Computed values

dhcp Co [P63/mmc], (0001) surface, 13.9 Å film / DFT-PBE / net spin moment: 1.6 Bohr magnetons per atom
CrZrHfN$_{3}$ [I4mm] / DFT-PBE / net spin moment: 0.4 Bohr magnetons per atom
FeNi [P$\bar{6}$m2], (11$\bar{2}$0) surface plane, t$_{film}$ = 4.9 Å / DFT-PBEsol / net spin moment: 1.8 Bohr magnetons per atom
SnCo$_{2}$Sc$_{2}$Si [Fmm2] / DFT-PBE / net spin moment: 0.0 Bohr magnetons per atom
FeAl, (110) film, about 8 Å thick, with Co for the outermost Al / DFT-PBEsol / net spin moment: 1.3 Bohr magnetons per atom
Cu$_{5}$Mn [P2/m], (001) surface plane, t$_{film}$ = 19.0 Å / DFT-PBE / net spin moment: 0.6 Bohr magnetons per atom
PtCrTe$_{4}$ [P$\bar{3}$m1], (10$\bar{1}$0) surface plane, t$_{film}$ = 13.7 Å / DFT-PBE / net spin moment: 0.4 Bohr magnetons per atom
MoFeSi$_{2}$ [P2$_{1}$] / DFT-PBEsol / net spin moment: 0.1 Bohr magnetons per atom
Cr$_{5}$Te$_{5}$S$_{3}$ [Cm] / DFT-r2SCAN / net spin moment: 1.1 Bohr magnetons per atom
HfTiWVO8 [Pm] / DFT-PBEsol / net spin moment: 0.2 Bohr magnetons per atom
L10 PdNi, (110) surface plane, t$_{film}$ = 3.8 Å / DFT-PBE / net spin moment: 0.6 Bohr magnetons per atom
ZrVCN [P3m1] / DFT-PBE / net spin moment: 0.1 Bohr magnetons per atom
Cr2TaNbSe8 [Pm] / DFT-PBE / net spin moment: 0.4 Bohr magnetons per atom
B19 AuTi martensite, (110) surface plane, t$_{film}$ = 6.1 Å / RPBE / net spin moment: 0.3 Bohr magnetons per atom
NbVO$_{4}$ [P$\bar{4}$2$_{1}$m] / DFT (LDA) / net spin moment: 0.3 Bohr magnetons per atom
AgFe$_{3}$ [Pm$\bar{3}$m] / DFT-r2SCAN / net spin moment: 2.1 Bohr magnetons per atom
Ni$_{2}$Pt [Immm] / DFT-PBEsol / net spin moment: 0.6 Bohr magnetons per atom
CrGeTe$_{2}$ [P$\bar{3}$m1], (10$\bar{1}$0) surface plane, t$_{film}$ = 7.2 Å / DFT (LDA) / net spin moment: 1.0 Bohr magnetons per atom
monoclinic Cr$_{3}$Se$_{4}$, (001) surface plane, t$_{film}$ = 11.4 Å / DFT-PBE / net spin moment: 1.4 Bohr magnetons per atom
Cu2Sb-type AlMnGe, (100) surface plane, t$_{film}$ = 5.8 Å / DFT-PBE / net spin moment: 0.8 Bohr magnetons per atom
Ni, slab model of the (111) surface, ca. 12 Å thick, outermost nickel exchanged for iron / DFT-PBE / net spin moment: 1.3 Bohr magnetons per atom
NiCuLa$_{4}$O$_{8}$ [Cmmm] / DFT-PBEsol / net spin moment: 0.1 Bohr magnetons per atom
GaAl$_{2}$TiO$_{6}$ [R3] / DFT-r2SCAN / net spin moment: 0.1 Bohr magnetons per atom
FeCo5 [P-6m2] / DFT-PBEsol / net spin moment: 1.7 Bohr magnetons per atom
MnVB$_{2}$ [Amm2] / DFT-PBE / net spin moment: 0.4 Bohr magnetons per atom
Mg2CdCuZn4O8 [Pm] / PBE+U+D3(BJ) / net spin moment: 0.1 Bohr magnetons per atom
monoclinic Co$_{3}$Se$_{4}$ / DFT-PBE / net spin moment: 0.0 Bohr magnetons per atom
CoFe$_{2}$ [Fmmm], (100) surface plane, t$_{film}$ = 7.0 Å / DFT-PBEsol / net spin moment: 2.4 Bohr magnetons per atom
RuCoSi2 [P21], (100) surface, 13.7 Å film / DFT-PBEsol / net spin moment: 0.1 Bohr magnetons per atom
TiVO4 [I-4m2] / HSE03 / net spin moment: 0.2 Bohr magnetons per atom
L21 SnFeRu$_{2}$ / DFT-r2SCAN / net spin moment: 1.1 Bohr magnetons per atom; vs observed: saturation moment per atom 0.825 μB (Heusler, 77 K, in a field of 7 kOe)
corundum V2O3 [R-3c], (0001) surface, 9.5 Å film / PBEsol+U / net spin moment: 0.8 Bohr magnetons per atom